bare Ru(0001), reaction Ru(PhEt)(Et-chd) → Ru(PhEt)* + Et-chd* (Ru(PhEt)(Et-chd) = (1-ethyl-1,4-cyclohexadiene)(ethylbenzene)ruthenium) at a full inhibitor layer of butanal (bound by butanal → C4H7O* + ½ H2; 3.8 per nm²), less one molecule per cell,, 1.57 nm² cell by optB88-vdW//r²SCAN+rVV10 (remark: not checked against measurements; a spectator ligand has slipped on or left its metal; the inhibitors move aside, over an unknown barrier) => reaction energy from the separated reactants to the adsorbed products -1.67 eV
the reaction CH3* + O* → CH2* + OH* on Mo(321) by RPBE//rev-vdW-DF2 (remark: not checked against measurements) => ΔEr (each adsorbed species calculated separately) 0.71 eV